First-principles data

(11-20)-oriented Zr2AlN MAX phase surface; r2SCAN+rVV10; workfunction: 3.18 eV
Si(111) terminated with 2/3 CH3 and 1/3 F under −3% strain; LDA (remark: counted from the hydrogen-terminated face); additional surface stress: 0.274 N/m